Calculated properties

PbCdSe2 in C2/m | r²SCAN | a-axis lattice constant: 7.253 Å | lattice parameter b: 4.188 Å | c: 27.55 Å
RbMo3S3 in P63/m, Mn_{Mo} defect, 16.7% Mn | HSE | calculated occupied-unoccupied gap: 0.181 eV | total magnetic moment per cell: 1 Bohr magnetons | largest atomic spin magnetic moment: 3.265 Bohr magnetons
ScWO4(010) surface in Cmmm, 13.9 Å film | GGA-PBEsol | E_surf: 0.65 J/m2
PtPd2Al(101) surface in I4/mcm, 11.1 Å film | DFT-LDA (remark: doubtful: it includes the strain energy of another functional's geometry) | E_surf: 2.03 J/m2
Mg4Cd3Hg3S2Se8 in Pm | M06-SX | calculated band gap: 1.51 eV
Nb2W3Mo4 in P-3m1 | PET-OMat-S (machine-learned potential) | G_VRH: 108.6 GPa | Hill-averaged Young's modulus: 284.7 GPa | c11: 391.0 GPa | c12: 175.0 GPa | c13: 189.2 GPa | c33: 370.8 GPa
PdSn6Bi2 in P31m, neutral Vac_{Bi} defect, 27-atom cell, from the pure elements | r²SCAN | formation energy E_f: 0.19 eV
In3GaAl2AsP5 in Cm | HSE | mean separation ⟨d⟩ between arsenic and its 4 closest neighbors: 2.491 Å | mean separation ⟨d⟩ between phosphorus and its 4 closest neighbors: 2.473 Å
In2Se in P63/mmc | rMS-RPBEl | DOS within ~0.4 eV of EF: 0.295 states/eV per atom
Ag3Cu4(100) surface in I4/mmm, 5.7 Å film | MACE-MPA-0 (machine-learned potential) | E_surf: 1.09 J/m2
InAt3 in C2/m | r²SCAN+SOC | calculated band gap: 0.77 eV
Hf3Zr2C4N in R-3m | GGA-PBEsol | DOS within ~0.4 eV of EF: 0.178 states/eV per atom